Computed values

Crystal, Case, Method, Remark, Energy change on moving the solute from its most stable site in bulk Ru to this site (negative if bound) [eV]
interstitial O at the asymmetric 77° grain boundary (9 -5 -4 -3)/(-3 8 -5 -7) in hcp Ru, "site ranked 73 of 116 from the most stable by a learned potential, 1.09 solute atoms per nm²", r2SCAN meta-GGA, not checked against measurements, -0.56